| formula | case | theory | remark | result |
|---|---|---|---|---|
| GaP | Vac_Ga-Vac_P associate, charge +1, spin 1/2, about Cs symmetry, nucleus: Ga with 4 P at 2.35 to 2.38 Å, 2.35 Å from the atom with the most spin | DD-PBE0 on HSE06 geometries | the isotropic part lacks core polarization | isotropic hyperfine parameter a(⁶⁹Ga) -43.4 MHz; anisotropic part (A∥ − a_iso)/2 of the ⁶⁹Ga hyperfine interaction -1.56 MHz |
| amorphous Si3N4 with 4.3 NH2 and 4.3 NH per nm² | reaction N-H* + Ru(EtCp)(dmpd) → N-Ru(EtCp)* + Hdmpd (Ru(EtCp)(dmpd) = (2,4-dimethylpentadienyl)(ethylcyclopentadienyl)ruthenium) at a full inhibitor layer of butanal (bound by butanal → C4H8O*; 0.9 per nm²), 1.16 nm² cell | HSE06-D3(BJ)//r²SCAN+rVV10 | not checked against measurements; from a constrained structure, not a true saddle; its edge-sharing tetrahedra may be unusually reactive; one patch of a glass that a learned potential made; the slab has a lower form | transition-state energy referenced to the reactants at infinite separation 0.59 eV; change in transition-state energy due to the inhibitor (inhibited − uninhibited, most favorable site on each) 0.35 eV |
| gas-phase dissociation PhNO2⁺ → Ph⁺ + NO2 | parent molecule: nitrobenzene | ωB97M-V//ωB97X-D3(BJ) | not checked against measurements | E_diss at 0 K 1.47 eV |
| Si | Co_i, charge +1, spin 1, about Td symmetry | DD-PBE0 on HSE06 geometries | - | total spin-up minus spin-down population of the Co atoms 1.59 electrons; total spin-up minus spin-down population of the Si atoms 0.40 electrons |
| OH-terminated m-HfO2(-111) (terminal OH: 2.3 nm⁻², bridging OH: 2.3 nm⁻²) | Cl atom (bonded to Cl, and to Hf of the surface) of intact adsorbed Cl2, coverage 0.76 per nm² | HSE06 ΔSCF on r²SCAN+rVV10 geometries | not checked against measurements; less sure, as electrons probably drifted into a level that the hole pulls down | Cl 2p3/2 XPS chemical shift referenced to the Cl-bonded Cl atom of gas-phase Cl2 -2.07 eV |
| fluorine impurity at the CSL Σ3 (112)[1-10] symmetric tilt boundary in face-centred cubic aluminum | one solute atom per 0.78 nm² | r²SCAN | only its sign was checked against measurements | solute-induced change in the work of separation per solute atom in the Rice-Wang model, solute staying where cleavage leaves it (negative = embrittling) -0.71 eV; change in work of separation per unit area (solute left in its as-cleaved position) -0.15 J/m^2 |
| unsupported (110) nanosheet comprising 2 cationic layers of t-ZrO2 (P42/nmc) | indexed on a 3.6 × 3.6 × 5.2 Å cell, with 2 H2O taken up on each face per 26 Å² cell | one-shot HSE06 on r²SCAN+rVV10 orbitals and geometries | the same calculation in r2SCAN+rVV10 missed its lab check | γ_surf (mean of both faces, relative to the crystal and free H2O at 0 K) -0.10 J/m^2 |
| gas-phase ion-pair formation e⁻ + Rh(Me-amd)2 → Rh(Me-amd)⁺ + Me-amd⁻ + e⁻ | Me-amd: N,N'-dimethylacetamidinato | ωB97M-V//ωB97X-D3(BJ) | not checked against measurements | 0 K thermochemical threshold energy 8.47 eV |
| H interstitial defect in amorphous InGaZnO4, cooling rate = 270 K/ps | mean over sites | DD-PBE0 | a learned potential made the glass; leaves out levels buried in the valence band, so may be too shallow | filled Kohn-Sham level of H relative to the conduction band minimum, charge -1 -2.96 eV |
| Mn_6 cluster on monolayer MoS2 | lowest form found, unreacted with the surface | PBEsol | the same calculation in r2SCAN+rVV10 missed its lab check; rests on an intact structure that is metastable against reacting with the surface | dissociation energy into adsorbed 4-atom and 2-atom clusters 1.88 eV; dissociation energy into adsorbed 3-atom and 3-atom clusters 1.30 eV |
| vacuum-separated Hf0.5Zr0.5O2 (111) slab containing 5 cation planes and constructed from the non-centrosymmetric orthorhombic structure (space group Pca2_1) | polar axis c, Hf and Zr in alternate planes, at -3% biaxial strain, bare, faces named by its polarization as cut | r²SCAN+rVV10 | not checked against measurements; the film left that phase as it relaxed, and what it became depends on the search | mean M–(μ_3-O) bond distance on the face with positive bound charge 2.19 Å; mean Bader charge qB of μ_3-O at the surface on the positive side of the polarization -1.34 e; mean M–(μ_4-O) bond distance on the face with positive bound charge 2.19 Å; mean Bader charge qB of μ_4-O at the surface on the positive side of the polarization -1.34 e |
| gas-phase electron-impact dissociative ionization WSF2 + e⁻ → F⁺ + WSF + 2e⁻ | - | B2GP-PLYP-D3(BJ)//ωB97X-D3(BJ) | not checked against measurements | 0 K thermochemical threshold energy 23.55 eV |
| amorphous In-Ga-Zn oxide (In:Ga:Zn = 5:1:6) | O atom (bonded to 1 In and 3 Zn; 3.04 Å from the defect) at interstitial H (charge -1; as a hydroxyl; nearest metals Zn at 2.4 Å, Zn at 2.5 Å, Zn at 2.5 Å, Ga at 2.7 Å and In at 2.8 Å) | r²SCAN | such values missed their lab check; a learned potential made the glass; it may ionize in a larger cell; metals trap two of the electrons, and in HSE06 such forms are almost never as stable as charge +1; includes a lasting rearrangement of the glass | ¹⁷O NMR quadrupolar coupling parameter C_Q -4.69 MHz; EFG tensor asymmetry 0.30 |
| indium zinc oxide (amorphous, 1 In per 3 Zn) | Zn atom (neighbours O at 1.94, 1.96 and 1.97 Å; nearest metal Zn at 2.69 Å; 2.0 Å from the defect) at an O vacancy (charge +1; the missing O was bonded to 4 Zn; nearest metals Zn at 1.7 Å, Zn at 2.0 Å, Zn at 2.4 Å, Zn at 2.5 Å and Zn at 3.4 Å) | r²SCAN | a learned potential made the glass; this form is never the stable one in HSE06 | Ns↑ − Ns↓ in the atom's PAW sphere 0.036 electrons; spin-up minus spin-down p occupancy of the atom's PAW sphere 0.043 electrons; d-orbital spin population in the atom's PAW sphere 0.010 electrons |
| 4H-SiC | Mo_Si, on the quasi-cubic site of Si, net spin 2 μB at charge 0 and 3 μB at charge -1 | DD-r²SCAN | the spin is unsure; such values missed their lab check | spectral width of the emission at T = 0 K (h⁺ capture, initial q = -1) 0.38 eV |
| α-Al2O3 | Zr_Al, charge 0, spin 1/2, about C1 symmetry, nucleus: O with 3 Al at 1.83 to 1.99 Å and 1 Zr at 2.19 Å, 2.19 Å from the atom with the most spin | HSE06 | - | isotropic part of the ¹⁷O hyperfine tensor -6.37 MHz; anisotropic part b of the ¹⁷O hyperfine interaction (A∥ = a_iso + 2b) -3.29 MHz; CQ(¹⁷O) 2.73 MHz; asymmetry parameter of the electric-field-gradient (EFG) tensor 0.85; Voronoi atomic spin population ρ 0.038 electrons; Ns↑ − Ns↓ in the atom's PAW sphere 0.001 electrons |
| gas-phase dissociative ionization e⁻ + MoO2MeCl → Mo(O)MeCl⁺ + O + 2 e⁻ | - | B2GP-PLYP-D3(BJ)//ωB97X-D3(BJ) | not checked against measurements | 0 K thermochemical threshold energy 14.95 eV |
| rutile-type TiO2(110) slab with 5.2 HBr per nm² adsorbed on its originally bare surface | 1.15 nm² cell | HSE06//r²SCAN+rVV10 | its electronic state is in doubt; sensitive to the slab's thickness | modification-induced vacuum level shift, measured against the potential deep inside the slab -0.11 eV |
| the gas-phase dissociative ionization e⁻ + TeCl(OMe) → Te(OMe) + Cl⁺ + 2 e⁻ | - | ωB97M-V//ωB97X-D3(BJ) | not checked against measurements | 0 K thermochemical threshold energy 15.71 eV |
| the reaction Si2H6* → SiH3SiH2* + H* on Mo(110) precovered with 5.3 Cl per nm² | 1.12 nm² cell | r²SCAN+rVV10//rev-vdW-DF2 | not checked against measurements; an adsorbate has partly split; it may split as it lands; the layer rearranges into a higher form than its reference, and a lower one may exist; an adsorbed state may be short-lived | reaction energy for separately adsorbed reactants and products 0.08 eV |
| surface reaction RuO(ads) → Ru(ads) + O(ads) on Ru(0001) | - | harmonic transition-state theory on r²SCAN+rVV10//rev-vdW-DF2 | the same calculation in rev-vdW-DF2 missed its lab check on barriers | log10(kf/s⁻¹) at 200 °C 9.4; log10(kf/s⁻¹) at 300 °C 9.8; log10(kf/s⁻¹) at 400 °C 10.2; lg(k_rev/s⁻¹) at 300 °C, site-normalised, unit coverages 4.9 |
| (0001)-oriented wurtzite Al0.67Sc0.33N between shorted (111)-oriented platinum electrodes | 8 cation planes thick, ordered alloy with zigzag chains of the rarer cation, fcc Pt strained to fit the film, single domain, with 1 N added for each outermost cation at its top interface, polarized toward the top interface, planes counted from the interface that the polarization points away from | r²SCAN+rVV10 | not checked against measurements | out-of-plane polar cation–anion displacement in cation layer 7 0.50 Å; out-of-plane polar cation–anion displacement in cation layer 8 0.52 Å |
| gas-phase ligand-exchange reaction MoOCl4 + Al(CH3)3 → MoO(CH3)Cl3 + Al(CH3)2Cl | - | ωB97M-V//ωB97X-D3(BJ) | not checked against measurements | H(TS) − ΣH(isolated starting reactants) at 298 K for step 2 of 2 on the singlet path -42.9 kJ mol⁻¹ |
| amorphous form of In2O3 | In atom (bonded to 4 O at 2.04 to 2.12 Å), defect-free, quenched sample 3 | LAK on r²SCAN geometries | such values missed their lab check, which had only other elements; a learned potential made the glass | quadrupole coupling constant C_Q of ¹¹⁵In 184 MHz |